{"compound": "alpha-PbO2-type SnO2", "space_group": "Pbcn", "system": "S on O's site, in the growth that favours it most", "method": "r2SCAN with HSE06 band edges", "remark": "further charges may be stable", "defect formation energy ΔH_D,q (q = +4, E_F = E_V) [eV]": -4.11, "defect formation energy ΔH_D,q (q = +3, E_F = E_V) [eV]": -2.15, "defect formation energy ΔH_D,q (q = +2, E_F = E_V) [eV]": -1.63, "defect formation energy ΔH_D,q (q = +1, E_F = E_V) [eV]": 0.46, "defect formation energy ΔH_D,q (q = 0, E_F = E_V) [eV]": 2.25}